Computed values

## tetragonal Zr₃Co₂RuSb₃ (I4̄m2), (001)-oriented surface
learned potential, on a structure that it relaxed and DFT didn't results
E_ads(C) from an ML potential on its own relaxed geometry without DFT relaxation: 3.01 eV
ML-potential ΔE_ads(CH₃) on the ML-relaxed, not DFT-relaxed, structure: 0.09 eV
C adsorption energy minus CH₃ adsorption energy from a machine-learned potential (geometry optimised with that potential, not DFT): 2.92 eV